Simulation summary

Task: estimate the r²SCAN+D3(BJ) result for Sb2S2Se [R-3m, #166] (at 1 GPa).
Answer: frequency of the lowest Γ-point optical mode (negative values denote imaginary frequencies) 57.43 cm⁻¹

Task: estimate the DFT (r2SCAN) result for ZrTiO4 [Pc] (on the lattice of HfZrO4).
Answer: frequency of the lowest Γ-point optical mode (negative values denote imaginary frequencies) 93.12 cm⁻¹

Task: estimate the SevenNet-0+D3(BJ) (machine-learned potential) result for LiInRuH6 [P312].
Answer: frequency of the lowest Γ-point optical mode (negative values denote imaginary frequencies) -109.0 cm⁻¹

Q: What does hybrid DFT (HSE06) give for Ti6Si2C [P-62m, #189]?
A: The frequency of the lowest Γ-point optical mode (negative values denote imaginary frequencies) is 203.5 cm⁻¹.

Task: estimate the PET-OMat-S (machine-learned potential) result for Ta5Mo [C2/m, #12] (on the lattice of V5Mo).
Answer: frequency of the lowest Γ-point optical mode (negative values denote imaginary frequencies) 136.0 cm⁻¹

Q: What does r²SCAN+D3(BJ) give for Zr2SSeTe2 [P3m1, #156]?
A: The frequency of the lowest Γ-point optical mode (negative values denote imaginary frequencies) is 20.78 cm⁻¹.

Q: What does DFT (PBEsol) give for MgHg2Te3 [Cmc21, #36]?
A: The frequency of the lowest Γ-point optical mode (negative values denote imaginary frequencies) is 20.13 cm⁻¹, the κl,avg (300 K) is 0.773 W/m-K and the average κL at 300 K (isotopically pure) is 0.775 W/m-K.

Q: What does DFT (PBEsol) give for Ti3WC2As2 [P3m1, #156]?
A: The frequency of the lowest Γ-point optical mode (negative values denote imaginary frequencies) is 113.4 cm⁻¹.

Task: estimate the PET-OMat-S (machine-learned potential) result for In3SbTe2 (IST) [Immm, #71] (at 1 GPa).
Answer: frequency of the lowest Γ-point optical mode (negative values denote imaginary frequencies) 31.40 cm⁻¹

Task: estimate the SevenNet-0 (machine-learned potential) result for ScGaAl3As5 [Imm2, #44].
Answer: frequency of the lowest Γ-point optical mode (negative values denote imaginary frequencies) 42.97 cm⁻¹

Q: What does DFT (PBEsol) give for MgAl2SeS2Te [P1, #1]?
A: The frequency of the lowest Γ-point optical mode (negative values denote imaginary frequencies) is 74.19 cm⁻¹, the average high-frequency dielectric constant is 5.667 and the long-wavelength index of refraction (isotropic average) is 2.381.

Q: What does DFT (PBEsol) give for InGa5P5Sb [P3m1, #156] (-1.2% biaxial strain in the (0001) plane)?
A: The frequency of the lowest Γ-point optical mode (negative values denote imaginary frequencies) is 34.01 cm⁻¹.

Q: What does MACE-MPA-0+D3(BJ) (machine-learned potential) give for Sn3GeS2Se6 [P3m1] (+1.6% biaxial strain in the (0001) plane)?
A: The frequency of the lowest Γ-point optical mode (negative values denote imaginary frequencies) is 14.92 cm⁻¹.

Task: estimate the PET-MAD-S 1.6 (machine-learned potential) result for HfZr2C2 [R-3m, #166].
Answer: frequency of the lowest Γ-point optical mode (negative values denote imaginary frequencies) 127.3 cm⁻¹

Task: estimate the rev-vdW-DF2 result for RhSn2 [Fm-3m, #225] (+2% biaxial strain in the (001) plane, other dimensions held).
Answer: frequency of the lowest Γ-point optical mode (negative values denote imaginary frequencies) 118.3 cm⁻¹

Q: What does DFT (r2SCAN) give for ScAg2Si2 [I4/mmm, #139]?
A: The frequency of the lowest Γ-point optical mode (negative values denote imaginary frequencies) is 75.76 cm⁻¹.

Q: What does PET-MAD-S 1.6 (machine-learned potential) give for Zr5Zn [P-62m, #189]?
A: The frequency of the lowest Γ-point optical mode (negative values denote imaginary frequencies) is 67.20 cm⁻¹.

Q: What does DFT (PBEsol) give for BaMg2AgZn [I4mm]?
A: The frequency of the lowest Γ-point optical mode (negative values denote imaginary frequencies) is 84.37 cm⁻¹.

Task: estimate the PET-OMat-S (machine-learned potential) result for PtNi2Co3 [P4/mmm, #123] (on the lattice of PtNi2Al3).
Answer: frequency of the lowest Γ-point optical mode (negative values denote imaginary frequencies) 75.43 cm⁻¹

Q: What does DFT (PBEsol) give for La2O3 (lanthanum oxide) [R-3, #148]?
A: The frequency of the lowest Γ-point optical mode (negative values denote imaginary frequencies) is 97.26 cm⁻¹, the κl,avg (300 K) is 5.211 W/m-K, the basal-plane (⊥ c) lattice thermal conductivity at T = 300 K is 5.989 W/m-K, the c-axis component of the lattice thermal conductivity tensor at 300 K is 3.655 W/m-K and the average κL at 300 K (isotopically pure) is 5.211 W/m-K.

Task: estimate the DFT (r2SCAN) result for Au2InAlS2Se2 [C2, #5] (-1% biaxial strain in the (010) plane).
Answer: frequency of the lowest Γ-point optical mode (negative values denote imaginary frequencies) 22.10 cm⁻¹, average high-frequency dielectric constant 6.877 and long-wavelength index of refraction (isotropic average) 2.622

Q: What does DFT (PBEsol) give for Si6GeCSn4 [C2]?
A: The frequency of the lowest Γ-point optical mode (negative values denote imaginary frequencies) is 60.70 cm⁻¹.

Q: What does DFT (r2SCAN) give for Ba2ZrPbO6 [Fm-3m, #225] (-0.5% uniaxial strain along [111])?
A: The frequency of the lowest Γ-point optical mode (negative values denote imaginary frequencies) is -81.14 cm⁻¹, the average high-frequency dielectric constant is 4.724, the long-wavelength index of refraction (isotropic average) is 2.174 and the birefringence (ne − no) is -0.005.

Task: estimate the PET-OMat-S (machine-learned potential) result for InCuHfSe3 [Cmcm, #63].
Answer: frequency of the lowest Γ-point optical mode (negative values denote imaginary frequencies) 29.02 cm⁻¹